First-principles data

crystal	symmetry	system	method	average nearest-neighbor distance ⟨d$_{NN}$⟩ [Å]	separation of the film's two opposite outermost atomic planes [Å]	separation of the closest pair of atoms [Å]
tetragonal Al5 Mn1 Pd4	#123	(110) surface, t$_{film}$ = 6.4 Å	r2SCAN	2.587	4.545	2.552
monoclinic Ca2 Ga1 Pt2 Sn3	#8	(010) surface, t$_{film}$ = 6.6 Å	PBEsol	2.720	4.884	2.479
orthorhombic N2 Sc1 Ti2	#71	(010) surface, t$_{film}$ = 4.1 Å	r2SCAN	2.095	2.211	2.042
tetragonal Eu1 Mo1 O4	#88	(001) surface, t$_{film}$ = 8.6 Å	PBEsol	1.893	7.580	1.758